Calculated properties

When Ni in fcc Cu at the Σ = 11 symmetric tilt boundary, GB plane (332), rotation axis [1-10] (areal solute density 1/1.20 nm⁻²) is calculated with RPBE (remark: the same calculation in r2SCAN missed its lab check), the E_seg,min (from a bulk Cu substitutional site, negative if bound) is 0.00 eV. When interstitial O atom in the vicinity of the a-HfO2/a-In2O3 interface (6.9 Å from interface 1 in a-In2O3, bonded to 2 O for q = +2 and to 4 In for q = -2) is calculated with HSE06 hybrid DFT (remark: one site in one model; the glass itself may hold the carrier; its depth differs with its charge; this method missed its lab check; includes rebonding), the ΔQ (+2/0) is 17.4 amu^½ Å. We ran PBEsol on r²SCAN geometries on germanium at the platinum position in platinum dialuminide (PtAl2) (Fm-3m) (Δμi ≤ 0 and vacancy E_f ≥ 0 as the only bounds on the rich limits, no limits from other compounds) (remark: not checked against measurements) and found that its solution energy of Ge under Pt-rich conditions, relative to bulk Ge is 1.85 eV and its solution energy of Ge under Al-rich conditions, relative to bulk Ge is -0.75 eV. We ran RPBE on r²SCAN geometries on vacancy-mediated migration of beryllium in Ru2Al3 (I4/mmm) (substitutional on the Al site, paired with V_Al) (remark: not checked against measurements) and found that its solute–vacancy binding energy (positive = attractive) is -0.03 eV. We ran a mean-field microkinetic model on optB88-vdW//rev-vdW-DF2 (worse than guessing on published processes) on ruthenium deposition on Ru(10-11) by thermal ALD cycles of a Ru(butadiene)(PhEt) dose, exposure to O2 and a final H2 step (doses: 10 Pa for 2 s then 100 Pa for 10 s then 100 Pa for 10 s, with 5 s purges, PhEt: ethylbenzene) (remark: this model missed its lab check; the precursor already loosens a ligand as it lands; the model has no sink for the precursor's carbon, so any that stays limits growth; saturation is unsure, as dense layers rebuild the surface) and found that its minimum ALD-window substrate temperature (50–400 °C scanned) is 50 °C. When rearranged bare monoclinic ZrO2(001) after adsorption of 5.6 HF/nm² (A = 1.07 nm² per surface cell) is calculated with HSE06//r²SCAN+rVV10 (remark: a rebuilt layer, which a real surface needn't reach), the vacuum level shift relative to the unmodified surface, referenced to the electrostatic potential deep in the slab is -0.66 eV. When an interstitial H atom close to the interface of amorphous HfO2 with single-layer MoS2 (0.5 Å into the amorphous HfO2 from interface 2, bonded to 1 O at charge +1, bonded to 1 Hf at charge -1, Fermi level at the VBM of monolayer MoS2, against H2 molecules) is calculated with HSE06+D3(BJ) (remark: one site in one model; not checked against measurements), the E_form(q = +1) is -2.87 eV and the E_form(q = -1) is 3.40 eV. We ran RPBE//r²SCAN+rVV10 on the etch step (*N)2(*NH)SiH + HF(g) → (*N)2SiHF···*NH2 (HF adding across the Si-N back bond (to *NH)) on NH2/NH-terminated β-Si3N4(0001) (6.0 NH2/nm², 6.0 NH/nm²) (1.50 nm² slab model) (remark: r2SCAN+rVV10 missed its lab check on barriers; a higher saddle may lie on the way) and found that its forward barrier from the adsorbed state is 1.17 eV. When a single Ag adatom at an A step (with a square microfacet) of Pt(111) is calculated with r²SCAN+rVV10 (remark: the slab's magnetism may be an artefact), the relative energy of the lower-edge step site (terrace = 0) is -0.694 eV. When an N atom (in C12H33HfN4; bonded to 2 C and Hf; N-C 1.45 to 1.46 Å, N-Hf 2.07 Å; one of 2 alike) of reacted Hf(NEtMe)4 (turned into C12H33HfN4 (with H from the slab, on O)) on hydroxylated bixbyite In2O3(111), with 3.4 bridging OH per nm² (coverage 0.56 per nm²) is calculated with r²SCAN ΔSCF on r²SCAN+rVV10 geometries (remark: its lab check passed, but had no case like this; other products may be lower), the binding energy Eb of the nitrogen 1s level with respect to the vacuum level of the surface without adsorbates (calibrated to one measured line) is 402.22 eV. We ran ωB97X-D3(BJ) on the gas-phase oxidative addition RhCl3 + HF → RhHCl3F (remark: a ground state's spin is unsure) and found that its Δ‡S at 298 K and 1 bar (triplet path, vs. separated reactants) is -123.4 J/(mol K) and its ΔE_ZPE (triplet TS minus separated reactants) is -4.2 kJ mol⁻¹. We ran rev-vdW-DF2 on the band of the bend of GeH bonded to B, Ge and two Si (2 modes per cell) at the reacting site after the step BH3(g) → BH2* + H* (at the two atoms of one dimer (bare Ge and bare Ge)) on pristine Si(001)(2×1) (A_cell = 2.4 nm²) (remark: not checked against measurements; the product may have lower forms) and found that its IR intensity per cell from the dynamic dipole normal to the surface is 0.3 km/mol. We ran r2SCAN meta-GGA on oxygen-vacancy–hydrogen complex near the interface of an amorphous HfO2 film on amorphous InGaZnO4 (z = 0.8 Å into amorphous InGaZnO4, with z = 0 at interface 1) (remark: one site in one model; includes a wider rearrangement of the stack; the passivant doesn't stay bonded at the defect; not checked against measurements) and found that its binding energy of H relative to a free H atom (positive if bound), charge state +1 before and after binding is 3.90 eV. We ran rev-vdW-DF2 on the reaction Zr(CH3O)(MeCp)(CH3)* → Zr(MeCp)(CH3)* + CH3O* on Al-terminated D023-ZrAl3(110) (remark: this method puts whole depositions too far uphill) and found that its energy of reaction with all species adsorbed separately is -0.27 eV. We ran r²SCAN ΔSCF on r²SCAN+rVV10 geometries on a surface O atom (bonded to H and La, and to Al of the adsorbate; 0.2 Å above the adsorbate-free surface's top heavy atom) beside the adsorbed product of the step O-H* + O-AlMe2* → (O)2AlMe* + CH4 (earlier: AlMe3 monomer binds at O-H and loses Me as CH4) on hydroxyl-covered hexagonal La2O3(0001) bearing 10.0 OH groups per square nanometer (surface coverage 0.83 nm⁻²) (remark: its lab check passed, but had no case like this; one of several forms of this termination; the surface is metastable, as it has a lower form; the substrate's O line converged slowly; the product may have lower forms; a little less sure, as it converged slowly) and found that its ΔBE(O 1s) vs. the substrate peak is 3.31 eV and its final-state component of the O 1s CLS (referenced to the substrate line) is 1.72 eV. When the elementary step Co(CH2CHCH2)(CO)2* → Co(CH2CHCH2)(CO)* + CO* on CoSi2(110) with mixed Co/Si termination is calculated with optB88-vdW//rev-vdW-DF2 (remark: this method puts whole depositions too far uphill), the energy of reaction with all species adsorbed separately is -0.27 eV.